DFT results

V_O with added H near the a-Al<sub>2</sub>O<sub>3</sub>/a-SiO<sub>2</sub> interface, 5.2 Å deep in a-Al<sub>2</sub>O<sub>3</sub>, measured from interface 1 by HSE06 hybrid DFT (remark: one site in one model; the passivant doesn't stay bonded at the defect; includes a wider rearrangement of the stack; its depth differs with its charge; this method missed its lab check) => (+3/+1) charge transition level above the VBM of amorphous Al<sub>2</sub>O<sub>3</sub> 3.64 eV